CaLiAuAl [Cmc2_1], constrained to the CaMgAuAl lattice
functional: r2SCAN
mean NN distance: 2.700 Å
mean Li-site bond distance (CN = 12): 3.129 Å

ScC2 [P6/mmm], on the lattice of ScB2
functional: PBEsol
mean NN distance: 2.039 Å
mean C-site bond distance (CN = 3): 1.805 Å

Zr2RhP [Amm2], constrained to the Zr2NiP lattice
functional: r2SCAN
mean NN distance: 2.537 Å
mean Rh-site bond distance (CN = 2): 2.426 Å

Sr2CuZn [R3m], constrained to the Sr2PtZn lattice
functional: r2SCAN
mean NN distance: 2.904 Å
mean Cu-site bond distance (CN = 3): 2.549 Å